Computed values

bare Si(100), with buckled dimers (p(2×2)), one impact of a neutral 12 eV H atom, incident along the normal, on a line that passes 1.79 Å from Si at the top and 0.84 Å from Si 1.4 Å below the top, slab at 0 K, at the moment of the greatest force on the projectile | r²SCAN molecular dynamics (remark: the slab is thin for this impact; one trajectory, not a mean) | depth of the projectile (below the host's highest atom, negative above it): 0.97 Å